InAl3As4 (I212121, No. 24), neutral Li_i defect, 32-atom supercell, referenced to the pure elements by DFT-PBEsol -> formation enthalpy 0.19 eV
Sr2CoReO6 (P21/c, No. 14), neutral Vac_Re defect, 40-atom supercell, referenced to the pure elements by r²SCAN+rVV10 (remark: not the ground state; doubtful: it includes the strain energy of another functional's geometry) -> formation enthalpy 4.97 eV